First-principles data

Within DFT-r2SCAN, Sn<sub>Sb</sub> (site 2 of 7) in Al<sub>2</sub>Ga<sub>6</sub>AsSb<sub>7</sub> (Cm) (14.3% Sn-doped) is found to have an a-axis length of 29.48 Å, a cell length b of 4.259 Å, a cell parameter along the c axis of 7.407 Å, an average distance from the dopant site to its 4 nearest neighbors of 2.648 Å and a volumetric strain based on volume per atom of -0.048 %.
Se<sub>As</sub> in Sc<sub>2</sub>PAs (P4/mmm) (1 out of 8) was studied in DFT-r2SCAN, where its a-axis length equals 3.816 Å, its cell parameter along the c axis equals 5.397 Å, its average distance from the dopant site to its 6 nearest neighbors equals 2.737 Å and its volumetric strain based on volume per atom equals -0.112 %.
Within DFT-r2SCAN, P substituting for N (site 1 of 6) in Al3B4N6As (R3m) (4.17% P) is found to have an a-axis length of 2.956 Å, a cell parameter along the c axis of 50.99 Å, an avg. dopant–NN distance of 1.830 Å and a volumetric strain based on volume per atom of 2.477 %.
Within DFT-HSE06, AuScBaTe<sub>3</sub> (P2<sub>1</sub>/m) is found to have an a-axis length of 8.817 Å, a cell length b of 4.380 Å, a cell parameter along the c axis of 10.05 Å, a ρ of 6.776 g/cm3, an average nearest-neighbor distance of 2.956 Å and a lattice parameter β (conventional cell) of 105.9 degrees.
Within DFT-HSE06, Sc<sub>2</sub>CSe (R3m) is found to have an a-axis length of 3.786 Å, a cell parameter along the c axis of 20.54 Å, a ρ of 3.534 g/cm3, an average nearest-neighbor distance of 2.244 Å and a shortest interatomic distance d<sub>min</sub> of 2.054 Å.
Within r²SCAN+D3(BJ), Sr<sub>2</sub>TeBr<sub>2</sub> (P-3m1) is found to have an a-axis length of 4.830 Å and a cell parameter along the c axis of 8.694 Å.
Ni<sub>Rh</sub> in Ga<sub>5</sub>RhSc (P4/mmm) (1 out of 4) was studied in DFT-r2SCAN, where its a-axis length equals 4.188 Å, its cell parameter along the c axis equals 6.612 Å, its average distance from the dopant site to its 8 nearest neighbors equals 2.447 Å and its volumetric strain based on volume per atom equals -1.290 %.
Ti substituting for As in a sheet of InAsS3 (1 in 4) was studied in DFT-r2SCAN, where its a-axis length equals 3.687 Å, its cell length b equals 6.389 Å, its thickness d from the bottommost to the topmost atom equals 6.361 Å, its average distance from the dopant site to its 3 nearest neighbors equals 2.463 Å and its per-atom area change ΔA/A<sub>0</sub> equals 0.150 %.
WIrRh (P21/m) was studied in DFT-r2SCAN, where its a-axis length equals 4.774 Å, its cell length b equals 4.354 Å, its cell parameter along the c axis equals 4.793 Å, its ρ equals 18.34 g/cm3, its average nearest-neighbor distance equals 2.680 Å and its lattice parameter β (conventional cell) equals 119.5 degrees.
Cd<sub>In</sub> in InSr<sub>3</sub>O (Pm-3m) (1 out of 8) was studied in DFT-r2SCAN, where its a-axis length equals 5.204 Å, its average distance from the dopant site to its 12 nearest neighbors equals 3.713 Å and its volumetric strain based on volume per atom equals 0.043 %.
Within r²SCAN+D3(BJ), Te<sub>Se</sub> (next to 3 W) in WTaS<sub>2</sub>Se<sub>2</sub> (R3m) (1 out of 8) is found to have an a-axis length of 3.326 Å, a cell parameter along the c axis of 38.01 Å, an average distance from the dopant site to its 3 nearest neighbors of 2.713 Å and a volumetric strain based on volume per atom of 1.808 %.
In<sub>Sn</sub> (site 3 of 3) in Sn<sub>6</sub>Mn<sub>6</sub>Sc (P6/mmm) (1 out of 18) was studied in DFT-PBEsol, where its a-axis length equals 5.330 Å, its cell parameter along the c axis equals 8.798 Å, its average distance from the dopant site to its 14 nearest neighbors equals 3.072 Å and its volumetric strain based on volume per atom equals 0.146 %.
Al<sub>8</sub>Co<sub>2</sub>Fe (Immm) was studied in DFT-PBEsol (remark: not the ground state), where its a-axis length equals 3.949 Å, its cell length b equals 7.088 Å, its cell parameter along the c axis equals 10.59 Å, its ρ equals 4.364 g/cm3, its average nearest-neighbor distance equals 2.472 Å and its shortest interatomic distance d<sub>min</sub> equals 2.456 Å.
Within DFT-PBEsol, a two-dimensional crystal of CuSO<sub>4</sub> (copper sulfate) is found to have an a-axis length of 4.776 Å, a cell length b of 6.738 Å and a thickness d from the bottommost to the topmost atom of 3.009 Å.
Within DFT-r2SCAN, Pd<sub>2</sub>TiSc (P4/mmm) is found to have an a-axis length of 3.170 Å, a cell parameter along the c axis of 6.726 Å, a ρ of 7.511 g/cm3, an average nearest-neighbor distance of 2.749 Å and a shortest interatomic distance d<sub>min</sub> of 2.691 Å.
Within DFT-PBEsol, Se<sub>S</sub> in FeHgC<sub>4</sub>N<sub>4</sub>S<sub>4</sub> (I-4) (1 out of 8) is found to have an a-axis length of 11.10 Å, a cell parameter along the c axis of 4.759 Å, an avg. dopant–NN distance of 1.796 Å and a volumetric strain based on volume per atom of 1.159 %.
Au<sub>Zn</sub> in Zn<sub>2</sub>RuZr<sub>3</sub> (P-3m1) (1 out of 12) was studied in DFT-r2SCAN, where its a-axis length equals 4.662 Å, its cell parameter along the c axis equals 5.780 Å, its average distance from the dopant site to its 14 nearest neighbors equals 3.085 Å and its volumetric strain based on volume per atom equals 0.589 %.
Ga<sub>5</sub>CrTi<sub>6</sub> (Immm) was studied in DFT-r2SCAN, where its a-axis length equals 3.979 Å, its cell length b equals 7.572 Å, its cell parameter along the c axis equals 12.11 Å, its ρ equals 6.263 g/cm3, its average nearest-neighbor distance equals 2.691 Å and its shortest interatomic distance d<sub>min</sub> equals 2.628 Å.
AlGa<sub>3</sub>As<sub>4</sub> (P-4m2) was studied in DFT-r2SCAN, where its a-axis length equals 4.014 Å and its cell parameter along the c axis equals 11.32 Å.
Nb5W (Cmmm) was studied in DFT-r2SCAN, where its a-axis length equals 4.630 Å, its cell length b equals 13.97 Å and its cell parameter along the c axis equals 3.265 Å.
Within DFT-r2SCAN, Ta<sub>Hf</sub> (site 1 of 3) in Hf<sub>5</sub>N<sub>4</sub> (R-3m) (1 out of 20) is found to have an a-axis length of 3.182 Å, a cell parameter along the c axis of 39.39 Å, an average distance from the dopant site to its 6 nearest neighbors of 2.274 Å and a volumetric strain based on volume per atom of -0.507 %.
Within DFT-r2SCAN, AgPd<sub>6</sub>Sb (P4/mmm) is found to have an a-axis length of 5.601 Å and a cell parameter along the c axis of 4.032 Å.
Hf substituting for V in C15 TaV2 (Fd-3m) (1 in 16) was studied in DFT-r2SCAN, where its a-axis length equals 7.158 Å, its average distance from the dopant site to its 6 nearest neighbors equals 2.636 Å and its volumetric strain based on volume per atom equals 2.091 %.
InAg<sub>5</sub>Au<sub>4</sub> (C2/m) was studied in DFT-r2SCAN, where its a-axis length equals 14.91 Å, its cell length b equals 4.173 Å, its cell parameter along the c axis equals 5.844 Å, its ρ equals 13.48 g/cm3, its average nearest-neighbor distance equals 2.885 Å and its lattice parameter β (conventional cell) equals 102.4 degrees.